{"compound": "K2NaHTe", "space_group": "P4/mmm, no. 123", "method": "r²SCAN+rVV10", "closest Na–H contact distance [Å]": 2.48, "closest K–H contact distance [Å]": 2.61, "closest K–Te contact distance [Å]": 3.60}
{"compound": "TiTaB", "space_group": "Cmcm, no. 63", "method": "DFT-r2SCAN", "B–B nearest-neighbor distance [Å]": 1.81, "closest Ti–B contact distance [Å]": 2.38, "closest Ta–B contact distance [Å]": 2.56}
{"compound": "LiPu2F8", "space_group": "C2/m, no. 12", "method": "DFT-r2SCAN", "closest Li–F contact distance [Å]": 2.09, "closest Pu–F contact distance [Å]": 2.32}
{"compound": "K2CoSi4O10", "space_group": "P-1, no. 2", "method": "r²SCAN+U", "closest Si–O contact distance [Å]": 1.57, "closest Co–O contact distance [Å]": 1.97, "closest K–O contact distance [Å]": 2.60}
{"compound": "Y2ScMg", "space_group": "Imm2, no. 44", "method": "DFT-r2SCAN", "closest Sc–Mg contact distance [Å]": 3.07, "closest Y–Mg contact distance [Å]": 3.27}
{"compound": "CaLaV2O6", "space_group": "Pm, no. 6", "method": "r²SCAN+U", "closest V–O contact distance [Å]": 1.87, "closest Ca–O contact distance [Å]": 2.36, "closest La–O contact distance [Å]": 2.39}
{"compound": "Dy6Co2Ga", "space_group": "Immm", "method": "DFT-r2SCAN", "Co–Co nearest-neighbor distance [Å]": 2.20, "closest Dy–Co contact distance [Å]": 2.70, "closest Dy–Ga contact distance [Å]": 3.00}
{"compound": "Sc3Ir5B2", "space_group": "P4/mbm, no. 127", "method": "DFT-r2SCAN", "closest Ir–B contact distance [Å]": 2.18, "closest Sc–Ir contact distance [Å]": 2.71, "closest Sc–B contact distance [Å]": 2.72}
{"compound": "VPt2Ag", "space_group": "P4/mmm, no. 123", "method": "DFT-r2SCAN", "closest V–Pt contact distance [Å]": 2.65, "Ag–Ag nearest-neighbor distance [Å]": 2.79}
{"compound": "Mg3Rh2Au", "space_group": "Cmmm, no. 65", "method": "DFT-r2SCAN", "closest Mg–Rh contact distance [Å]": 2.67, "closest Mg–Au contact distance [Å]": 2.72}
{"compound": "Li2CaCeTe4", "space_group": "P2/m, no. 10", "method": "r²SCAN+rVV10", "closest Li–Te contact distance [Å]": 2.98, "closest Ce–Te contact distance [Å]": 3.04, "closest Ca–Te contact distance [Å]": 3.13}
{"compound": "Zr10GeSb6", "space_group": "P-31m, no. 162", "method": "DFT-r2SCAN", "closest Zr–Ge contact distance [Å]": 2.69, "Zr–Zr nearest-neighbor distance [Å]": 2.92, "closest Zr–Sb contact distance [Å]": 2.94}
{"compound": "Ba7Ag2Au2", "space_group": "Imm2, no. 44", "method": "DFT-r2SCAN", "closest Ba–Ag contact distance [Å]": 3.37, "closest Ba–Au contact distance [Å]": 3.38}
{"compound": "BaGe", "space_group": "Cmcm", "method": "DFT-r2SCAN", "Ge–Ge nearest-neighbor distance [Å]": 2.65, "closest Ba–Ge contact distance [Å]": 3.45}
{"compound": "Na3CeNp2Te6", "space_group": "C2/m, no. 12", "method": "r²SCAN+rVV10", "closest Np–Te contact distance [Å]": 3.16, "closest Ce–Te contact distance [Å]": 3.18, "closest Na–Te contact distance [Å]": 3.23}
{"compound": "Sc4CoRh", "space_group": "C2/c, no. 15", "method": "DFT-r2SCAN", "closest Sc–Co contact distance [Å]": 2.61, "closest Sc–Rh contact distance [Å]": 2.70}